Computed values

FeY2B (R3m, #160); r2SCAN+rVV10; ε_2^inter(3 eV): 7.5; ε_2^inter(5 eV): 5.3
AuHo2 (Pnma, #62); DFT (r2SCAN); E_form: -0.75 eV per atom
C12H8Br2O2S (C2/c, #15); hybrid DFT (HSE06); calculated smallest direct gap: 4.36 eV; calculated band gap with SOC: 4.30 eV
Au7P10I (P-31m, #162); DFT (r2SCAN); EFG V_zz (I): 13.7 ×10²¹ V/m²; asymmetry parameter of the electric field gradient at I: 0.00; magnitude of C_Q(I): 228 MHz; position of the highest-frequency peak in the iodine NQR spectrum: 68.3 MHz
CoFeCaSi2 (I-4m2, #119); DFT (r2SCAN); E_form: -0.42 eV per atom
Y5RuAg2 (Pbam); DFT (r2SCAN); EFG V_zz (Ru): 14.4 ×10²¹ V/m²; asymmetry parameter of the electric field gradient at Ru: 0.97; magnitude of C_Q(Ru): 160 MHz; position of the highest-frequency peak in the ruthenium NQR spectrum: 42.5 MHz; EFG V_zz (Ag): -8.40 ×10²¹ V/m²; asymmetry parameter of the electric field gradient at Ag: 0.82
C8H5F3N2 (P3_2, #145); r2SCAN+rVV10 shifted to the HSE06 gap; RI at 589 nm (polarization ⊥ c): 1.87; refractive index n_c at 589 nm: 1.63
Mo5VNb2 (I4/mmm, #139); DFT (r2SCAN); shortest Mo–Mo bond length: 2.74 Å; nearest-neighbour bond length d(Nb–Mo): 2.74 Å; nearest-neighbour bond length d(V–Mo): 2.74 Å
Pt2PdNi2Fe2 (C2/m, #12); DFT (r2SCAN); stiffness coefficient c46: 11.6 GPa
IrNi4Zr (F-43m, #216); DFT (r2SCAN); V/N: 12.6 Å^3/atom
Sr2Cu2ZnO2S2 (I4/mmm); DFT (r2SCAN); ⟨q_Bader⟩(Sr): 1.54 e; ⟨q_Bader⟩(Cu): 0.42 e; ⟨q_Bader⟩(Zn): 1.22 e; ⟨q_Bader⟩(O): -1.40 e; ⟨q_Bader⟩(S): -1.17 e
C3H12NNaO8P2 (P-1); r2SCAN+rVV10; effective mass of electrons at an angle of 17° to the normal of the (100) plane: 0.98 mₑ; electron effective mass at 17° from the c axis: 1.2 mₑ; m_e* at 15° from b: 2.7 mₑ